Within ωB97M-V//ωB97X-D3(BJ), gaseous PMe2(NHMe) (name: dimethyl(methylamino)phosphine) is found to have a weight of P-centered 3p orbitals in the vertical-ionization hole orbital of 64 %, a weight of P-centered 3s orbitals in the vertical-ionization hole orbital of 14 %, a weight of C-centered 2p orbitals in the vertical-ionization hole orbital of 10 %, a weight of H-centered 1s orbitals in the vertical-ionization hole orbital of 8 % and an rms radius of the hole orbital for vertical ionization of 1.6 Å.

gaseous TiF4(PH3) (name: tetrafluoro(phosphine)titanium) was studied in ωB97M-V//ωB97X-D3(BJ), where its weight of P-centered 3p orbitals in the vertical-ionization hole orbital equals 60 %, its weight of F-centered 2p orbitals in the vertical-ionization hole orbital equals 17 %, its weight of P-centered 3s orbitals in the vertical-ionization hole orbital equals 10 %, its weight of H-centered 1s orbitals in the vertical-ionization hole orbital equals 7 % and its rms radius of the hole orbital for vertical ionization equals 1.7 Å.

Within ωB97M-V//ωB97X-D3(BJ), gaseous PBr (name: phosphorus monobromide) is found to have a weight of P-centered 3p orbitals in the vertical-ionization hole orbital of 78 %, a weight of Br-centered 4p orbitals in the vertical-ionization hole orbital of 21 % and an rms radius of the hole orbital for vertical ionization of 1.6 Å.

Within ωB97M-V//ωB97X-D3(BJ), gaseous PI (name: phosphorus monoiodide) is found to have a weight of P-centered 3p orbitals in the vertical-ionization hole orbital of 71 %, a weight of I-centered 5p orbitals in the vertical-ionization hole orbital of 28 % and an rms radius of the hole orbital for vertical ionization of 1.8 Å.

Within ωB97M-V//ωB97X-D3(BJ), gaseous PMe (name: methylphosphorus) is found to have a weight of P-centered 3p orbitals in the vertical-ionization hole orbital of 93 %, a weight of H-centered 1s orbitals in the vertical-ionization hole orbital of 6 % and an rms radius of the hole orbital for vertical ionization of 1.5 Å.

Within ωB97M-V//ωB97X-D3(BJ), gaseous PF2 (name: phosphorus difluoride) is found to have a weight of P-centered 3p orbitals in the vertical-ionization hole orbital of 82 %, a weight of F-centered 2p orbitals in the vertical-ionization hole orbital of 16 % and an rms radius of the hole orbital for vertical ionization of 1.4 Å.

Within ωB97M-V//ωB97X-D3(BJ), gaseous ZrCl4(PMe3) (name: tetrachloro(trimethylphosphine)zirconium) is found to have a weight of P-centered 3p orbitals in the vertical-ionization hole orbital of 40 %, a weight of Cl-centered 3p orbitals in the vertical-ionization hole orbital of 30 %, a weight of C-centered 2p orbitals in the vertical-ionization hole orbital of 8 %, a weight of P-centered 3s orbitals in the vertical-ionization hole orbital of 7 %, a weight of H-centered 1s orbitals in the vertical-ionization hole orbital of 6 % and a weight of Zr-centered 4d orbitals in the vertical-ionization hole orbital of 5 %.

Within ωB97M-V//ωB97X-D3(BJ), gaseous PHF2 (name: difluorophosphine) is found to have a weight of P-centered 3p orbitals in the vertical-ionization hole orbital of 45 %, a weight of F-centered 2p orbitals in the vertical-ionization hole orbital of 21 %, a weight of P-centered 3s orbitals in the vertical-ionization hole orbital of 18 %, a weight of H-centered 1s orbitals in the vertical-ionization hole orbital of 12 % and an rms radius of the hole orbital for vertical ionization of 1.4 Å.